First-principles data

## tetragonal Pb2ZrTiO6 (PZT 50/50) (I4/m), +2.4% biaxial strain in (001), no Poisson relaxation
PBEsol results
mean nearest-neighbor separation: 2.139 Å
minimum distance from Pb to its nearest neighbors: 2.685 Å
maximum distance from Pb to its first-shell neighbors: 3.093 Å

## hexagonal Sc2H3P3O9 (P63/m), +1.5% biaxial strain in (0001), no Poisson relaxation
PBE results
mean nearest-neighbor separation: 1.552 Å
minimum distance from Sc to its nearest neighbors: 2.027 Å
maximum distance from Sc to its first-shell neighbors: 2.228 Å